Computed values

[HSEsol] tetragonal NiAu [P4/nmm] (remark: doubtful: the cell isn't fully relaxed): magnetization M = 0.46 μ_B/atom
[WC] tetragonal TiTaO₄ [I4₁md]: magnetization M = 0.16 μ_B/atom